We ran DFT (r2SCAN) on the 119Sn Mössbauer spectrum of MgGaSn4 (P21/c) and found that its average isomer shift relative to CaSnO3 or SnO2 is 2.65 mm/s.
When C14H18Cl4MoN2 (C2/m) is calculated with r²SCAN+rVV10, the electron effective mass along b is 2.2 m0 and the effective electron mass in the c direction is 15 m0.